Simulation summary

1. Mg2SiO4 (P-3m1), Na substituting for Mg (site 1 of 2), 1 in 12: r²SCAN+rVV10 substitutional energy 4.7 eV
2. Cd2Al10Ag3Au9Sr6 (P1), intermediate pair configuration: HISS density of states N(E) averaged over approximately EF ± 0.4 eV 0.388 states/eV per atom
3. Ni2BaSi (R-3m), (11-20) face, t_film = 12.0 Å: LDA density of states N(E) averaged over approximately EF ± 0.2 eV 0.653 states/eV per atom
4. RhBaO6I (P312): PBEsol heat of formation -1.3 eV atom⁻¹
5. Al2CuAg2 (Imm2), neutral antisite silver on the aluminum sublattice (next to 2 Ag, 6 Al and 4 Cu), calculated in a cell of 35 atoms: r²SCAN+SOC density of states N(E) averaged over approximately EF ± 0.4 eV 0.278 states/eV per atom
6. In4AlSb5 (I-4m2), Te substituting for Sb (site 3 of 3), 4% Te: r²SCAN a-axis length 4.589 Å, unit-cell parameter c 32.56 Å, average distance from the dopant site to its 4 nearest neighbors 2.945 Å, atomic volume change ΔΩ/Ω0 0.885 %
7. Al3ZnY4 (P4/mmm), (110) face, t_film = 10.0 Å: r²SCAN mean NN distance 3.060 Å, vertical distance between the film's topmost and bottommost nuclei 7.959 Å, shortest interatomic distance d_min 3.008 Å
8. ScBi3S6 (R-3), As substituting for S (site 2 of 2), 1 in 24: DD-RSH-CAM calculated largest eigenvalue gap in the neighborhood of the Fermi level 1.087 eV, calculated HOMO-LUMO gap 1.034 eV, cell spin magnetic moment 1 μ_B, max. atomic spin moment ms 0.416 μ_B
9. Ni5Pt6Mo (Cmmm), neutral antisite platinum on the nickel sublattice (site 3 of 3), calculated in a cell of 36 atoms: HSEsol density of states N(E) averaged over approximately EF ± 0.4 eV 0.414 states/eV per atom, spin polarization near EF -14.29 %, cell spin magnetic moment 16.54 μ_B, max. atomic spin moment ms 1.363 μ_B
10. Ni2LaMgAs2 (P-3m1), (10-10) face, t_film = 10.7 Å: LDA workfunction 4.7 eV
11. Cs2VF4 (I4/mmm), (001) surface, 7.3 Å film: r²SCAN (remark: not the ground state) max. atomic spin moment ms 2.412 μ_B
12. Sn4Si4CGe7 (Cm): GFN1-xTB (tight binding) incompressibility 67 GPa
13. TaNb3Ru5Co (Cm): PET-OMat-S (machine-learned potential) mean atomic volume 15 Å3/atom
14. InSc2N3 (Pmmn), (100) face, t_film = 9.6 Å: HSE06 calculated direct band gap 0.991 eV
15. VCo5Cu2 (I4/mmm): PBEsol (remark: doubtful) density of states N(E) averaged over approximately EF ± 0.4 eV 1.267 states/eV per atom, spin polarization near EF -42.55 %, max. atomic spin moment ms 1.147 μ_B
16. RhPdGa (I4mm): r²SCAN a-axis length 2.914 Å, unit-cell parameter c 9.977 Å
17. SnMo5 (Cmmm): PBEsol mean atomic volume 16 Å3/atom
18. InTi2N MAX phase, (10-10) face, t_film = 13.2 Å: r²SCAN calculated band gap 0.0 eV; vs experimental value: bulk InTi2N (Cr2AlC type, P63/mmc): band gap = 0 eV (a metal, no gap)
19. YPo (Fm-3m): HISS (remark: doubtful: the k-mesh, or the interpolation on it, may be too coarse) density of states N(E) averaged over approximately EF ± 0.4 eV 0.657 states/eV per atom
20. Mn8WNb3 (P3m1), copper on the manganese site (site 2 of 4), 1 out of 24: HSE06 density of states N(E) averaged over approximately EF ± 0.4 eV 0.699 states/eV per atom
21. DyTl3 (Pm-3m), Cd substituting for Tl, 1 in 24: PBEsol (remark: doubtful) substitutional energy 0.3 eV
22. AlCaF6 (Fm-3m), (001) face, t_film = 12.1 Å: r²SCAN+D4 calculated band gap 0.0 eV
23. CsCl-type CdCa: MS-B86bl density of states N(E) averaged over approximately EF ± 0.4 eV 0.636 states/eV per atom
24. Al3As2Sb (Pm), neutral As vacancy (site 3 of 4), 48-atom cell: PBEsol+D3(BJ) calculated HOMO-LUMO gap 0.000 eV
25. Si4PN3 (C2/m): r²SCAN heat of formation -0.5 eV atom⁻¹
26. CuRh5Y6 (Cmmm), (010) face, t_film = 21.5 Å: LDA (remark: doubtful: it includes the strain energy of another functional's geometry) specific surface energy 1.6 J/m^2
27. ordered In0.25Ga0.75P0.5As0.5 (P-4m2), neutral antisite gallium on the indium sublattice, pure-element reservoirs, 32-atom supercell: PBEsol E_form -0.4 eV
28. YbCsI3 (Pnma), (001) face, t_film = 4.2 Å: HSE06 (remark: 4f levels left out) E_vac − E_CBM 2.3 eV
29. CuK4P2 (R-3m): r²SCAN net magnetic moment μ 0.1 μB/atom
30. Sn2Zn2Sr (P21/m), (100) face, t_film = 4.7 Å: HSE06 (remark: doubtful: it includes the strain energy of another functional's geometry) specific surface energy 0.6 J/m^2
31. Al3Cu2Sr (Cmcm), gallium on the aluminum site (7-fold site), 1 out of 12: PBEsol density of states N(E) averaged over approximately EF ± 0.4 eV 0.247 states/eV per atom
32. Au2SrGe2 (P4/nmm): PET-OMat-S (machine-learned potential) c44 17.67 GPa, νH 0.373, longitudinal wave velocity of the polycrystalline aggregate 3.147 km/s, speed of sound (shear waves, polycrystal) 1.414 km/s, elastic-constant Debye temperature TD 168.8 K